{"formula": "β-Si3N4(0001) slab terminated by 6.0 NH2 and 6.0 NH per square nanometer of surface", "case": "I atom (in I3Si; bonded to Si; one of 3 alike) of the adsorbed product of the step N-H* + SiI4 → N-SiI3* + HI, surface concentration Γ = 0.67 nm⁻²", "xc": "r²SCAN+rVV10", "remark": "the product may have lower forms", "bonded I–Si distance [angstrom]": 2.48, "height h above the top non-H atom of the adsorbate-free slab [angstrom]": 2.8}